Computed values

## ScVRu2 (space group P4/mmm)
DFT-r2SCAN results
reflectivity at 450 nm: 63 %
reflectivity at 550 nm: 67 %
reflectivity at 633 nm: 65 %
reflectivity at 650 nm: 64 %

## CoMn2Te4 (space group Fd-3m)
DFT-r2SCAN results
Co-3d N(E_F) per eV per Co atom: 0.92
Mn-3d N(E_F) per eV per Mn atom: 0.20
Te-5s N(E_F) per eV per Te atom: 0.013
Te-5p N(E_F) per eV per Te atom: 0.43

## Cs2Pd(SeO3)2 (space group C2/m)
DFT-r2SCAN results
conduction-band effective mass: 1.40 mₑ

## CaMnSe2 (space group P-3m1)
DFT-r2SCAN results
size of the Mn NMR quadrupolar coupling C_Q: 1.23 MHz
max. NQR freq. (Mn): 0.369 MHz
electric field gradient (EFG) V_zz at selenium nuclei: 0.50 ×10²¹ V/m²
quadrupole asymmetry parameter for selenium: 0.47

## SrLaZnGa (space group F-43m)
DFT-r2SCAN results
compression modulus: 43 GPa

## Mg2NiGa8 (space group P4/mmm)
DFT-r2SCAN results
g(E_F): 0.32 per eV per atom

## Ca5Au6 (space group Immm)
DFT-r2SCAN results
average net Bader charge per Ca atom: 1.42 e
average net Bader charge per Au atom: -1.18 e

## Sc5ZnAl4 (space group P4/mmm)
DFT-r2SCAN results
width of the hyperbolic region: 0.00 eV
absorptive part ε_2 of the interband dielectric function averaged from 800 to 2500 nm: 19

## Ni2CrTi3(PO4)6 (space group R3)
r2SCAN+U results
magnetic moment: 0.06 μB per atom

## Ag3GeBr2F6 (space group C2/m)
DFT-r2SCAN results
Ag-4d N(E_F) per eV per Ag atom: 0.75
Ge-4s N(E_F) per eV per Ge atom: 0.002
Ge-4p N(E_F) per eV per Ge atom: 0.008
Br-4p N(E_F) per eV per Br atom: 1.06
F-2p N(E_F) per eV per F atom: 0.066

## Sc4SnC2Te (space group P-6m2)
DFT-r2SCAN results
wavelength of the dip in reflectivity: 730 nm
reflectivity at the dip wavelength: 47 %

## MgSnF4 (space group C2)
r2SCAN+rVV10 results
conduction-band effective mass: 1.30 mₑ

## triiron aluminide (space group I4/mmm)
r2SCAN + spin-orbit coupling results
magnetic anisotropy constant K: 1.93 MJ/m³
magnetic anisotropy ΔE: 0.20 meV per magnetic atom
anisotropy field: 2.7 T
magnetic hardness parameter: 0.87
theoretical (BH)_max: 642 kJ/m³
spin-only magnetisation: 1.80 T
experimental value: Fe3Al (D03, Fm-3m): magnetic anisotropy constant = -0.019 MJ/m³ (80 K, ordered); Fe3Al (phase not stated): saturation magnetisation = 1.4 T (13 wt% Al)

## Ti12In3Sn (space group Pmmm)
DFT-r2SCAN results
volume per atom: 18.4 Å3/atom

## BaCu2(AsO4)2 (space group P21/c)
DFT-r2SCAN results
size of the Cu NMR quadrupolar coupling C_Q: 76.4 MHz
max. NQR freq. (Cu): 43.3 MHz
electric field gradient (EFG) V_zz at arsenic nuclei: 2.34 ×10²¹ V/m²
quadrupole asymmetry parameter for arsenic: 0.38
size of the As NMR quadrupolar coupling C_Q: 17.6 MHz
max. NQR freq. (As): 9.03 MHz

## Ba3YMnS6 (space group R-3c)
r2SCAN+rVV10 results
size of the S NMR quadrupolar coupling C_Q: 9.49 MHz
max. NQR freq. (S): 4.76 MHz